When Pt migration by the interstitial mechanism in 4H-SiC (space group P63mc) (path: the lowest for long-range travel within one plane, charge 0) is calculated with HSE06 (remark: not checked against measurements), the lowest eigenvalue of the saddle-point elastic dipole tensor relative to the orientation-averaged ground state (positive for lattice expansion) is -10.2 eV, the intermediate principal value of the saddle-point elastic dipole tensor relative to the orientation-averaged ground state (positive = expansive) is 3.1 eV and the largest principal value of the saddle-point elastic dipole tensor relative to the orientationally averaged ground-state dipole tensor (positive for lattice expansion) is 13.0 eV.
When v_N-mediated As_N diffusion in w-AlN (path: the lowest for long-range travel within one plane, charge +1) is calculated with HSE06 (remark: a rival form or path lies close; not checked against measurements), the lowest eigenvalue of the saddle-point elastic dipole tensor relative to the orientation-averaged ground state (positive for lattice expansion) is -2.1 eV, the intermediate principal value of the saddle-point elastic dipole tensor relative to the orientation-averaged ground state (positive = expansive) is 1.7 eV and the largest principal value of the saddle-point elastic dipole tensor relative to the orientationally averaged ground-state dipole tensor (positive for lattice expansion) is 18.8 eV.